Crystal, System, Theory, Final number of sulfur vacancies (V_S), Final number of tungsten vacancies (V_W), "Number of surviving interstitials, off-site atoms and antisites", Number of replacement atoms (excluding antisites), Final PKA displacement [Å]
WS2, "recoiling W atom, 2H polytype, bonded to 6 S, 150-atom cell at 0 K, at r2SCAN+rVV10's lattice, kicked along [-1 0.52 0.48 0.11], 36° from pointing at a bonded neighbour, on a line that passes 0.9 Å from the W atom 3.0 Å ahead, one trajectory after a recoil of 35.7 eV", r²SCAN molecular dynamics, 0.00, 1, 1, 0.00, 2.3